[PET-OMat-S (machine-learned potential)] monoclinic Al4 Fe3 (#12): shear modulus (Hill average) = 69.60 GPa, Young's modulus (Hill average) = 176.4 GPa, Poisson's ratio (Hill average) = 0.268, longitudinal speed of sound in a polycrystal = 6.723 km/s, transverse speed of sound in a polycrystal = 3.787 km/s, elastic Debye temperature = 527.2 K
[MACE-MPA-0 (machine-learned potential)] hexagonal Co1 Hf6 Zn2 (#189): shear modulus (Hill average) = 41.15 GPa, Young's modulus (Hill average) = 109.4 GPa, elastic constant C11 = 159.6 GPa, elastic constant C12 = 81.99 GPa, elastic constant C13 = 86.50 GPa, elastic constant C33 = 133.5 GPa
[PET-OMat-S (machine-learned potential)] orthorhombic Ag2 Sc1 Zn1 (#63): shear modulus (Hill average) = 19.44 GPa, Young's modulus (Hill average) = 54.05 GPa, Poisson's ratio (Hill average) = 0.390, longitudinal speed of sound in a polycrystal = 3.816 km/s, transverse speed of sound in a polycrystal = 1.619 km/s, elastic Debye temperature = 207.0 K
[PET-OMat-S (machine-learned potential)] monoclinic Ge2 Pb1 Rb2 Se4 (#12): shear modulus (Hill average) = 9.69 GPa, Young's modulus (Hill average) = 25.00 GPa, highest zone-centre vibration of the computed cell = 217.8 cm⁻¹, Poisson's ratio (Hill average) = 0.291, longitudinal speed of sound in a polycrystal = 2.579 km/s, transverse speed of sound in a polycrystal = 1.401 km/s
[PET-OMat-S (machine-learned potential)] tetragonal ordered CsMg0.5Cd0.5As (#115): shear modulus (Hill average) = 12.62 GPa, Young's modulus (Hill average) = 30.61 GPa, elastic constant C11 = 49.74 GPa, elastic constant C12 = 7.52 GPa, elastic constant C13 = 9.76 GPa, elastic constant C33 = 19.58 GPa
[EAM (force field)] Fe2Pd5Pt (I4/mmm): shear modulus (Hill average) = 64.38 GPa, Young's modulus (Hill average) = 174.1 GPa, highest zone-centre vibration of the computed cell = 243.2 cm⁻¹, energy of mixing from FePd3 and FePt3 in the Pm-3m structure = 25.81 meV/atom, Poisson's ratio (Hill average) = 0.352, longitudinal speed of sound in a polycrystal = 4.751 km/s
[SevenNet-0 (machine-learned potential)] Ti2NbGe2 (P4/mbm): shear modulus (Hill average) = 41.46 GPa, Young's modulus (Hill average) = 113.0 GPa, elastic constant C11 = 220.8 GPa, elastic constant C12 = 118.6 GPa, elastic constant C13 = 108.5 GPa, elastic constant C33 = 151.4 GPa
[PET-OMat-S (machine-learned potential)] monoclinic Ir2 La5 Zn5 (#12): shear modulus (Hill average) = 12.93 GPa, Young's modulus (Hill average) = 35.94 GPa, Poisson's ratio (Hill average) = 0.390, longitudinal speed of sound in a polycrystal = 3.041 km/s, transverse speed of sound in a polycrystal = 1.293 km/s, elastic Debye temperature = 148.5 K
[SG4] cubic Al1 Ba2 Bi1 O6 (#225): shear modulus (Hill average) = 90.84 GPa, Young's modulus (Hill average) = 223.9 GPa, elastic constant C11 = 237.1 GPa, elastic constant C12 = 90.72 GPa, elastic constant C44 = 105.0 GPa, Poisson's ratio (Hill average) = 0.233
[MACE-MPA-0+D3(BJ) (machine-learned potential)] monoclinic O14 Pb1 Sr1 Ti6 (#6): shear modulus (Hill average) = 62.55 GPa, Young's modulus (Hill average) = 162.2 GPa, highest zone-centre vibration of the computed cell = 809.0 cm⁻¹, Poisson's ratio (Hill average) = 0.296, longitudinal speed of sound in a polycrystal = 6.612 km/s, transverse speed of sound in a polycrystal = 3.557 km/s
[SevenNet-l3i5 (machine-learned potential)] cubic In1 Ni1 Sn1 (#216): shear modulus (Hill average) = 23.53 GPa, Young's modulus (Hill average) = 64.19 GPa, energy of mixing from NiSn2 and NiIn2 in the Fm-3m structure = -44.32 meV/atom, Poisson's ratio (Hill average) = 0.364, longitudinal speed of sound in a polycrystal = 3.716 km/s, transverse speed of sound in a polycrystal = 1.717 km/s
[PET-OMAD-S+D3(BJ) (machine-learned potential)] In2Al3Ga3Te4S4 (Cm): shear modulus (Hill average) = 18.75 GPa, Young's modulus (Hill average) = 48.22 GPa, highest zone-centre vibration of the computed cell = 392.5 cm⁻¹, energy of mixing from InGa3Te2S2 and InAl3Te2S2 in the P3m1 structure = -11.09 meV/atom, Poisson's ratio (Hill average) = 0.286
[SevenNet-l3i5 (machine-learned potential)] tetragonal Al8 Fe3 La4 Ni4 Ru1 (#121): shear modulus (Hill average) = 19.55 GPa, Young's modulus (Hill average) = 54.95 GPa, highest zone-centre vibration of the computed cell = 349.4 cm⁻¹, Poisson's ratio (Hill average) = 0.406, longitudinal speed of sound in a polycrystal = 4.520 km/s, transverse speed of sound in a polycrystal = 1.802 km/s
[PET-OMat-S (machine-learned potential)] orthorhombic ordered Cs0.5Rb1.5PtBi2 (#38): shear modulus (Hill average) = 3.79 GPa, Young's modulus (Hill average) = 10.40 GPa, highest zone-centre vibration of the computed cell = 170.1 cm⁻¹, Poisson's ratio (Hill average) = 0.373, longitudinal speed of sound in a polycrystal = 1.688 km/s, transverse speed of sound in a polycrystal = 0.759 km/s
[MACE-MPA-0 (machine-learned potential)] tetragonal Ge2 Ru2 Zr1 (#139): shear modulus (Hill average) = 37.29 GPa, Young's modulus (Hill average) = 103.8 GPa, elastic constant C11 = 209.7 GPa, elastic constant C12 = 125.9 GPa, elastic constant C13 = 130.9 GPa, elastic constant C33 = 243.9 GPa
[MACE-MPA-0 (machine-learned potential)] cubic Ba1 Ni1 Sb1 (#198): shear modulus (Hill average) = 14.88 GPa, Young's modulus (Hill average) = 40.45 GPa, elastic constant C11 = 64.97 GPa, elastic constant C12 = 39.46 GPa, elastic constant C44 = 16.49 GPa, Poisson's ratio (Hill average) = 0.359
[PET-OMAD-S (machine-learned potential)] ZrTiVN3 (P3m1): shear modulus (Hill average) = 130.1 GPa, Young's modulus (Hill average) = 334.9 GPa, elastic constant C11 = 415.7 GPa, elastic constant C12 = 149.3 GPa, elastic constant C13 = 215.5 GPa, elastic constant C33 = 373.2 GPa
[SevenNet-l3i5 (machine-learned potential)] monoclinic In4 O9 Y2 (#8): shear modulus (Hill average) = 32.53 GPa, Young's modulus (Hill average) = 90.54 GPa, highest zone-centre vibration of the computed cell = 597.6 cm⁻¹, energy of mixing from Y2O3 and In2O3 in the C2/m structure = -3.800 meV/atom, Poisson's ratio (Hill average) = 0.392, longitudinal speed of sound in a polycrystal = 5.299 km/s
[vdW-DF2] monoclinic ordered Zr0.5Ti0.5SSe (#10): shear modulus (Hill average) = 18.55 GPa, Young's modulus (Hill average) = 46.40 GPa, Poisson's ratio (Hill average) = 0.251
[CHGNet 0.3.0 (machine-learned potential)] trigonal Co1 O6 Pb1 Ru1 (#149): shear modulus (Hill average) = 20.00 GPa, Young's modulus (Hill average) = 51.07 GPa, elastic constant C11 = 110.4 GPa, elastic constant C12 = 55.99 GPa, elastic constant C13 = 21.67 GPa, elastic constant C33 = 27.09 GPa
[MACE-MPA-0 (machine-learned potential)] tetragonal Mg3 Pd4 Ta1 (#123): shear modulus (Hill average) = 50.20 GPa, Young's modulus (Hill average) = 131.1 GPa, elastic constant C11 = 177.0 GPa, elastic constant C12 = 65.46 GPa, elastic constant C13 = 93.54 GPa, elastic constant C33 = 153.2 GPa
[PET-OMat-S (machine-learned potential)] orthorhombic Ag1 Au1 Br4 Cu4 I4 (#44): shear modulus (Hill average) = 6.58 GPa, Young's modulus (Hill average) = 17.85 GPa, highest zone-centre vibration of the computed cell = 161.4 cm⁻¹, energy of mixing from AgCu2I2Br2 and AuCu2I2Br2 in the Cmm2 structure = -0.204 meV/atom, Poisson's ratio (Hill average) = 0.357, longitudinal speed of sound in a polycrystal = 2.336 km/s
[PET-OMat-S (machine-learned potential)] monoclinic Co1 Ni3 Sn2 Y4 (#8) (remark: doubtful: it relaxed to a cell whose proportions differ from the given one's by over 8%): shear modulus (Hill average) = 33.47 GPa, Young's modulus (Hill average) = 88.52 GPa, highest zone-centre vibration of the computed cell = 202.1 cm⁻¹, energy of mixing from Y2Ni2Sn and Y2Co2Sn in the Cmmm structure = 13.26 meV/atom, Poisson's ratio (Hill average) = 0.323, longitudinal speed of sound in a polycrystal = 4.335 km/s
[SevenNet-0 (machine-learned potential)] rhombohedral ordered Rb0.8K0.2H (#166): shear modulus (Hill average) = 6.83 GPa, Young's modulus (Hill average) = 17.75 GPa, elastic constant C11 = 23.71 GPa, elastic constant C12 = 10.42 GPa, elastic constant C13 = 10.48 GPa, elastic constant C33 = 22.38 GPa